Computed values

formula & case & functional & remark & result \\
\hline
TiN(111) covered by a complete O layer continuing the N sublattice, with H on one third of the O atoms & reaction O-[C5H13O2Si]* + Ru(EtCp)2 → O-Ru(EtCp)* + [C5H13O2Si]EtCp (Ru(EtCp)2 = bis(ethylcyclopentadienyl)ruthenium) at a full inhibitor layer of trimethoxy(propyl)silane (bound by Si(nPr)(OMe)3 + H* → SiC5H13O2* + CH4O; 1.8 per nm²), less one molecule per cell,, 1.62 nm² slab cell, gas phase at 10 Pa & transition-state theory on r2SCAN+rVV10 & not checked against measurements; from a constrained structure, not a true saddle; other bonds change too; with estimated vibrations & log10 of the prefactor of the reaction from the adsorbed state in s⁻¹ (250 °C) 13.5 \\
methylated a-SiO$_{2}$ representing SiOCH, with surface densities of 2.8 nm⁻² for Si-CH$_{3}$ and 1.4 nm⁻² for OH & reaction O-H* + Ru(tmm)(CO)3 → O-Ru(CO)3(tmm·H)* (Ru(tmm)(CO)3 = tricarbonyl(trimethylenemethane)ruthenium) at a full inhibitor layer of (dimethylamino)dimethyl(3,3,3-trifluoropropyl)silane (bound by SiMe2(C2H4CF3)(NMe2) + H* → SiC5H10F3* + C2H7N; 0.7 per nm²), 1.45 nm² slab cell, gas phase at 10 Pa & transition-state theory on r2SCAN+rVV10 & not checked against measurements; an unconfirmed saddle; one patch of a glass that a learned potential made; the slab may have a lower form; with estimated vibrations & log10 of the prefactor of the reaction from the adsorbed state in s⁻¹ (250 °C) 13.1; log10 of the rate constant of the reaction from the adsorbed state in s⁻¹ (250 °C) -6.6 \\
Cu2O(100) with 5.6 bridging OH per nm² (a model of copper's native oxide), carrying the product of Mo(CO)6 → Mo(CO)5* + CO & reaction Mo(CO)5* + H2 → Mo(CO)4(H2)* + CO, 1.43 nm² slab cell, gas phase at 10 Pa & transition-state theory on r2SCAN+rVV10 & not checked against measurements; a lower path may exist; the ligand could probably leave far faster unaided & log10 of the prefactor of the reaction from the adsorbed state in s⁻¹ (250 °C) 13.0; log10 of the rate constant of the reaction from the adsorbed state in s⁻¹ (250 °C) 1.8 \\
amorphous Si$_{3}$N$_{4}$ surface with 4.3 NH$_{2}$ nm⁻² and 4.3 NH nm⁻² & reaction N-[C4H8O]* + HfI4 → N-HfI3* + [C4H8O]I* at a full inhibitor layer of butanal (bound by butanal → C4H8O*; 0.9 per nm²), 1.16 nm² slab cell, gas phase at 10 Pa & transition-state theory on r2SCAN+rVV10 & not checked against measurements; an unconfirmed saddle; its edge-sharing tetrahedra may be unusually reactive; one patch of a glass that a learned potential made; the slab has a lower form; with estimated vibrations & log10 of the prefactor of the reaction from the adsorbed state in s⁻¹ (250 °C) 13.1; log10 of the rate constant of the reaction from the adsorbed state in s⁻¹ (250 °C) 2.0 \\